DFT results

crystal	space group	system	functional	remark	result	lab value
Hf2S	P63/mmc	(11-20) surface, 10.0 Å film	r²SCAN+SOC	-	calculated E$_{gap}$ 0.00 eV	-
As$_2$BGa(11$\bar{2}$0)	P3m1	t$_{film}$ = 3.7 Å	HSE06 hybrid DFT	-	mean distance to the closest neighbouring atom 2.084 Å; distance between the top and bottom atomic planes of the slab 2.600 Å; min. internuclear distance 1.975 Å	-
HfN$_4$Ti$_2$V	P4mm	$\mathrm{Sn_{Ti}}$ (site 1 of 2), 1 of 8 replaced	MS-B86bl	-	electron spin polarization in an energy window around E$_F$ 18.68 %; M$_{tot}$ per cell 7.322 μ_B; largest on-site spin moment 1.757 μ_B	-
MoSSe$_3$W	Pm	2D slab, number of layers: 2	r²SCAN+D3(BJ)	doubtful	valence band maximum below the vacuum level 5.57 eV	-
CSi$_3$Sn	Imm2	-	GGA-PBEsol	-	density of states N(E) averaged over approximately E$_F$ ± 0.4 eV 0.145 states/eV per atom	-
Mg2NbRh4In	P4/mmm	Al substituting for In, 1 in 4	r²SCAN+SOC	-	density of states N(E) averaged over approximately E$_F$ ± 0.4 eV 0.303 states/eV per atom	-
Sn3Si4	C2/m	neutral Sn vacancy (site 3 of 3), 42-atom cell	HISS	-	density of states N(E) averaged over approximately E$_F$ ± 0.4 eV 0.114 states/eV per atom	-
YScIr	Pnma	(001) surface, 12.8 Å film	HISS	-	workfunction 2.94 eV	-
Na$_3$NbSe$_4$	I$\bar{4}$3m	-	AM05	-	electron effective mass 0.85 m_e	-
Ta$_7$W$_5$	Cmmm	$\mathrm{Ta_{W}}^{×}$ (next to 8 Ta), calculated in a cell of 24 atoms	r²SCAN+SOC	-	density of states N(E) averaged over approximately E$_F$ ± 0.4 eV 0.858 states/eV per atom	-
CoPd2	C2/m	(001) surface, 11.9 Å film	HISS	doubtful: the cells may be in different spin or electronic states, so their differences needn't come from the stated change	density of states N(E) averaged over approximately E$_F$ ± 0.2 eV 0.236 states/eV per atom; electron spin polarization in an energy window around E$_F$ -19.50 %; largest on-site spin moment 2.516 μ_B	-
AlCrLa$_3$S$_7$	P6$_3$	$\mathrm{As_{S}}$ (site 1 of 3), 1 of 14 replaced	HISS	doubtful: the run may have ended in a false, metastable or unconverged electronic or spin state	calculated HOMO-LUMO energy gap ΔE$_{HL}$ 0.000 eV	-
AuZn$_2$Zr(110)	Fm$\bar{3}$m	t$_{film}$ = 9.0 Å	optB88-vdW	doubtful: it includes the strain energy of another functional's geometry	γ$_{surf}$ 1.05 J/m²	-
silver antimony sulfide	P4mm	-	HSE06 hybrid DFT	doubtful: it includes the strain energy of another functional's geometry	E$_{form}$ -0.17 eV atom⁻¹	AgSbS2 (phase not stated): formation enthalpy = -103 kJ/mol (298 K, EMF)
Ag$_2$CdGeTe$_4$	I$\bar{4}$2m	-	HISS	-	calculated largest spacing between adjacent energy levels near the Fermi level 0.927 eV; calculated HOMO-LUMO energy gap ΔE$_{HL}$ 0.927 eV	-
K2CaCdSb2	P-4m2	-	B3PW91	-	calculated largest spacing between adjacent energy levels near the Fermi level 1.889 eV; calculated HOMO-LUMO energy gap ΔE$_{HL}$ 1.889 eV	-